Calculations on sulfur on W sites in the tetragonal WSi2(110) / Ta-terminated WC-type TaN(0001) coincidence interface (energetically preferred site, 0.71 nm² of interface per solute atom, 4:9 surface cells matched at 0.2°, mismatch strain of 3.1% and 2.3% taken up by TaN) with DFT-r2SCAN (remark: an idealized interface, with no sites tried inside the TaN) yield a shortest S-Si distance from the solute of 2.15 Å, a shortest S-Ta distance from the solute of 2.31 Å, a Bader charge of the S solute of -1.37 e and a Voronoi volume of the S solute of 14.9 Å³. With r2SCAN+rVV10, we obtain for the reaction Mo(C6H6)2 → C12H11Mo* + H* (by C-H scission) on bare Mo(110) slab (slab cell with a surface area of 1.12 nm²) (remark: crowded by its periodic images) a C-H distance at the transition state (a bond that the reaction breaks) of 1.40 Å, a lower bound on the transition state's imaginary frequency of 612 cm-1 and a zero-point correction to the transition-state energy (relative to the separated reactants) of -0.35 eV. Calculations on an O atom (of a hydroxyl; neighbours Ga at 1.84 Å (which has 4 O), Zn at 2.15 Å (4 O), In at 2.64 Å (5 O); H at 0.994 Å; 0.99 Å from the defect) at interstitial H (charge -1; as a hydroxyl; nearest metals Ga at 2.3 Å, Zn at 2.6 Å, Ga at 2.7 Å, Zn at 2.9 Å and Zn at 3.3 Å) in amorphous In-Ga-Zn oxide (In:Ga:Zn = 1:3:2) with LAK ΔSCF on r2SCAN geometries (remark: a learned potential made the glass; metals trap two of the electrons, and in HSE06 such forms are almost never as stable as charge +1; without the cell's charged background, about 0.2 eV higher per unit of positive charge) yield a core-level O 1s binding-energy shift (relative to its element's mean in the defect-free film) of 0.49 eV. Calculations on an O atom (bonded to 1 In and 2 Zn; 3.60 Å from the defect) at interstitial H (charge +1; as a hydroxyl; nearest metals Zn at 2.4 Å, In at 2.7 Å, In at 2.9 Å, Zn at 2.9 Å and In at 2.9 Å) in amorphous InGaZnO4 with DFT-r2SCAN (remark: such values missed their lab check; a learned potential made the glass; includes a lasting rearrangement of the glass) yield a quadrupole coupling C_Q of ¹⁷O of 5.22 MHz and a field-gradient asymmetry η of 0.69. With r2SCAN+rVV10, we obtain for Cl adatom on freestanding monolayer 1T-HfS2 (remark: not checked against measurements) a formation energy when neutral (from Cl2 gas) of 0.55 eV. Calculations on a gallium–oxygen divacancy (V_{Ga}–V_{O}) in beta-Ga2O3 (charge 0, spin 1/2, on the Ga site with 4 O at a mean 1.84 Å and the O site with 3 Ga at a mean 1.91 Å, about Cs symmetry, nucleus: O with 2 Ga at 1.96 to 1.98 Å, with the most spin) with PBEsol on HSE06 geometries yield an isotropic ¹⁷O hyperfine coupling a of -27.1 MHz, an axial ¹⁷O hyperfine coupling b (A∥ = a + 2b) of -107 MHz, a quadrupole coupling eQVzz/h of ¹⁷O of -10.3 MHz and a net spin on the atom (in its Voronoi cell) of 0.743 electrons. Calculations on a Zn atom (bonded to 4 O; to 5 O without the defect; 3.63 Å from the defect) at interstitial H (charge -1; as a hydroxyl; nearest metals Zn at 2.6 Å, In at 2.6 Å, Zn at 3.0 Å, In at 3.0 Å and In at 3.2 Å) in amorphous In-Ga-Zn oxide (In:Ga:Zn = 5:1:3) with DFT-r2SCAN (remark: not checked against measurements; a learned potential made the glass; it may ionize in a larger cell; metals trap two of the electrons, and in HSE06 such forms are almost never as stable as charge +1; includes a lasting rearrangement of the glass; without the cell's charged background, about 0.2 eV higher per unit of positive charge; with the core hole its sign may differ) yield an initial-state Zn 1s binding-energy shift (relative to its element's mean in the defect-free film) of -0.17 eV and an initial-state Zn 1s binding-energy shift (relative to the same atom without the defect) of 0.39 eV. Calculations on interstitial hydrogen in amorphous indium gallium zinc oxide (In:Ga:Zn = 3:1:1) (168-atom model no. 6) with HISS + transition-state theory with r2SCAN prefactors (remark: a learned potential made the glass; the activation energy is too high, to judge by measurements) yield an activation energy of the defect's diffusivity (charge +1, 100 to 400 °C) of 1.38 eV and a log10 of the diffusivity's Arrhenius prefactor in cm²/s (charge +1, 100 to 400 °C) of -1.9. Calculations on gaseous WPhF5⁻ (doublet, anion of: pentafluoro(phenyl)tungsten) with ωB97X-D3(BJ) yield a lowest Hirshfeld spin population on one F atom of 0.00 and a highest Hirshfeld spin population on one F atom of 0.07. With ωB97M-V//ωB97X-D3(BJ), we obtain for the gas-phase dissociative ionization e⁻ + AlMe2(OPh) → AlMe2⁺ + OPh + 2 e⁻ (remark: not checked against measurements) a thermochemical threshold energy at 0 K of 10.43 eV. With r2SCAN ΔSCF, we obtain for an In atom (neighbours O at 2.06, 2.07, 2.11, 2.19 and 2.26 Å; nearest metal Ga at 3.04 Å) in amorphous In-Ga oxide (In:Ga = 3:1) (defect-free, quenched sample 4) (remark: not checked against measurements; a learned potential made the glass) a core-level In 3d binding-energy shift (relative to its element's mean in the defect-free film) of 0.14 eV. With HSE06 at r2SCAN's lattice, we obtain for a vacancy of Zr next to interstitial H in HfZrO4 (Pc) (polar orthorhombic phase, Hf and Zr in alternate (001) planes, charge -1, C1 symmetry, local vibrational mode: the 3rd highest of 3, mainly a stretch of O-O) (remark: its lab check passed, but had no case like this) a harmonic wavenumber of 939 cm-1. With RPBE//rev-vdW-DF2, we obtain for the reaction SiH3Cl* → SiH3* + Cl* on Si-terminated NiSi2(111) an energy of the transition state relative to the gas-phase reactant of 0.91 eV. With r2SCAN-D4//ωB97X-D3(BJ), we obtain for the reaction GaH2(NH3)(g) + e⁻ → GaH2⁺(g) + NH3(g) + 2e⁻ (remark: not checked against measurements) a thermochemical threshold energy at 0 K of 7.92 eV. With r2SCAN-D4//PBE0-D3(BJ), we obtain for the gas-phase reaction N2O → N2 + O (remark: not checked against measurements) a reaction enthalpy at 298 K of 220.3 kJ/mol. Calculations on a substitutional Ni impurity at a lattice site 4.6 Å beneath the (111) surface of Pt with r2SCAN+rVV10 on rescaled rev-vdW-DF2 geometries (remark: the same calculation in rev-vdW-DF2 missed its lab check on pure metals; magnetic, but relaxed without spin) yield a substitution energy (Ni taken from ferromagnetic solid Ni, Pt returned to solid Pt) of -0.20 eV. Calculations on a threefold-coordinated C atom (Si_3≡C•) near the interface of SiO2 on polar 4H-SiC faces (0.8 Å into the 4H-SiC from interface 2, the C face, (000-1), of 4H-SiC against SiO2, total charge -1, reaction: C-H + H in a bond of the channel → bare C + H2) with HISS (remark: one path at one site in one model; the bonds that change differ from those named; an end point may not be fully relaxed; the path dips below its end; the same calculation in HSE06 missed its lab check) yield an energy of the final state relative to the neutral dangling bond alone, H2 in the gas and an electron at the conduction edge of 4H-SiC of -1.36 eV. With r2SCAN molecular dynamics, we obtain for a recoiling Si atom in SiGe (F-43m, no. 216) (struck atom coordinated to 4 Ge, 144 atoms per cell, 0 K, momentum transfer along [0.34 0.92 -1], 49° off the direction to a bonded atom, Si lying 3.8 Å downrange at a lateral offset of 1.0 Å) a greatest kinetic energy of any other atom (after a recoil of 6.91 eV) of 2.4 eV, a greatest kinetic energy of any other atom (after a recoil of 8.29 eV) of 2.5 eV, a greatest kinetic energy of any other atom (after a recoil of 9.95 eV) of 2.0 eV, a greatest kinetic energy of any other atom (after a recoil of 10.9 eV) of 0.6 eV and a greatest kinetic energy of any other atom (after a recoil of 11.9 eV) of 0.6 eV. Calculations on a Ti interstitial defect (Ti_{i}) in monoclinic HfO2 (charge -1, spin 1/2, about C1 symmetry, nucleus: Hf with 7 O at 2.10 to 2.30 Å and 1 Ti at 2.51 Å, 2.51 Å from the atom with the most spin) with r2SCAN on HSE06 geometries yield a net spin on the atom (in its Voronoi cell) of 0.070 electrons. With rev-vdW-DF2, we obtain for CH3 adsorbed on Ru(0001) precovered with 1.3 (EtCp) per nm² (1.59 nm² cell) a net Bader charge on the adsorbate of -0.32 e, a work function change on adsorption of -0.14 eV and a highest harmonic wavenumber of the adsorbate of 2766 cm-1. Calculations on one Ne atom on free-standing pristine monolayer 1H-WS2 with transition-state theory on RPBE-D3(0) on r2SCAN+rVV10 geometries (remark: not checked against measurements; rough, by a factor of ten or more; no tunnelling) yield a log10 of the rate of crossing the barrier through the sheet in s⁻¹ (per opening, from the gas at 1 bar, 25 °C) of -153.8 and a log10 of the rate of crossing the barrier through the sheet in s⁻¹ (per opening, from the gas at 1 bar, 400 °C) of -64.8. Calculations on the gas-phase dissociative ionization e⁻ + MoCl2(NH2) → MoCl(NH2) + Cl⁺ + 2 e⁻ with r2SCAN-D4//ωB97X-D3(BJ) (remark: not checked against measurements) yield a thermochemical threshold energy at 0 K of 17.28 eV. Calculations on gaseous InCl2(NEtMe) (name: dichloro(ethylmethylamido)indium) with ωB97M-V//ωB97X-D3(BJ) (remark: not checked against measurements; the ion is at best metastable) yield an adiabatic ionization energy of 7.94 eV. With binary-encounter-Bethe (BEB) theory on Hartree-Fock orbitals with an ωB97M-V threshold, we obtain for gaseous SbClBr2 (name: dibromochloroantimony) (remark: not checked against measurements) an electron-impact ionization rate coefficient (Maxwellian electrons, kT = 2 eV) of 3.8e-16 m³/s, an electron-impact ionization rate coefficient (Maxwellian electrons, kT = 3 eV) of 3.4e-15 m³/s, an electron-impact ionization rate coefficient (Maxwellian electrons, kT = 5 eV) of 2.3e-14 m³/s and an electron-impact ionization rate coefficient (Maxwellian electrons, kT = 10 eV) of 1.1e-13 m³/s.